Task: estimate the r²SCAN with HSE06 band edges result for a N substitutional on O in Zr3GeO8 (I-42m) (Wyckoff 8i, x = 0.21, y = 0.21, z = 0.41, growth conditions giving the defect its lowest formation energy) (remark: further charges may be stable).
Answer: formation energy with the Fermi level at midgap 2.18 eV

Task: estimate the DD-RSH-CAM result for Te vacancy in Ga2TeS2 (I41md) (remark: further charges may be stable).
Answer: (2+/0) thermodynamic transition level above the valence band edge 0.58 eV, (2+/0) thermodynamic transition level below the conduction band edge 2.91 eV, acceptor ionization energy (0/-) 2.15 eV, (0/-) thermodynamic transition level below the conduction band edge 1.33 eV, (-/2-) thermodynamic transition level above the valence band edge 2.44 eV and (-/2-) thermodynamic transition level below the conduction band edge 1.04 eV

Q: What does r²SCAN with HSE06 band edges give for an O-site vacancy in La4Si2O7Se3 (I41/amd) (16h site at (0, 0.03, 0.17)) (remark: further charges may be stable)?
A: The ZPL position for hole capture by a center of charge +1 is 1.75 eV, the Franck-Condon shift dFC for capture of a hole by a center of charge +1 is 0.60 eV, the mean phonon energy ħω for hole capture at q = +1 is 36 meV, the lower bound on the HR factor for hole capture at charge +1 is 17.0, the classical activation energy for non-radiative capture of a hole by the defect with charge +1 is 0.54 eV and the luminescence peak if a centre of charge +1 captures a hole radiatively is 1.15 eV.

Q: What does HSE06 give for a F substitutional on O in In2SnO5 (Cmcm) (frac. coords [0, 0.05, 0.12], Wyckoff symbol 8f)?
A: The (+/0) thermodynamic transition level above the valence band edge is 2.89 eV and the donor ionization energy (+/0) is 0.03 eV.

Task: estimate the r2SCAN result for the (211) surface of Ag3Sn2Ge3P6 (I-43m) (ending in Ag over Ge2P2 and, on the other side, ending in Ag over 2 Sn, P, 2 P and Ge2P4).
Answer: average surface formation energy 0.79 J/m^2 and directionally averaged mean tensile surface stress f 1.2 N/m

Task: estimate the r²SCAN with HSE06 band edges result for a P interstitial in GaP.
Answer: spectral width of the emission at T = 300 K (h⁺ capture, initial q = -1) 0.31 eV

Q: What does r²SCAN with HSE06 band edges give for an Al interstitial in MgAl2O4 (Cmcm) (remark: further charges may be stable)?
A: The ZPL position for hole capture by a center of charge +1 is 4.89 eV, the Franck-Condon shift dFC for capture of a hole by a center of charge +1 is 1.78 eV, the mean phonon energy ħω for hole capture at q = +1 is 77 meV, the lower bound on the HR factor for hole capture at charge +1 is 23.2, the classical activation energy for non-radiative capture of a hole by the defect with charge +1 is 1.36 eV and the luminescence peak if a centre of charge +1 captures a hole radiatively is 3.11 eV.

Task: estimate the r2SCAN result for the (110) face of Fe3Ge (Pm-3m) (top layer 2 Fe, then FeGe and, on the other side, top layer FeGe, then 2 Fe).
Answer: average surface formation energy 2.08 J/m^2 and directionally averaged mean tensile surface stress f 1.9 N/m

Task: estimate the r2SCAN result for a neutral N-site vacancy in La2N2Te (C2/c) (μ_N at the N-rich limit).
Answer: defect formation energy 1.5 eV

Q: What does HSE06 give for a F substitutional on O in La2W2O9 (P-1) (2i site at (0.23, 0.82, 0.09)) (remark: further charges may be stable)?
A: The (+/0) thermodynamic transition level above the valence band edge is 3.86 eV and the donor ionization energy (+/0) is 0.62 eV.

Task: estimate the r²SCAN+rVV10 with HSE06 band edges result for a Si-site vacancy in InSiSe3 (P-31m) (at the allowed chemical potentials that minimize its formation energy) (remark: further charges may be stable).
Answer: defect formation energy ΔHD,q (q = +2, EF = EV) -0.05 eV, defect formation energy ΔHD,q (q = +1, EF = EV) 0.49 eV, defect formation energy ΔHD,q (q = 0, EF = EV) 1.36 eV, defect formation energy ΔHD,q (q = -1, EF = EV) 2.72 eV and defect formation energy ΔHD,q (q = -2, EF = EV) 3.65 eV

Task: estimate the r²SCAN+U result for the (10-11) face of MgCrF6 (R-3) (top layer half a plane of Mg, then F, from the bulk band edges).
Answer: E_vac − E_VBM 9.2 eV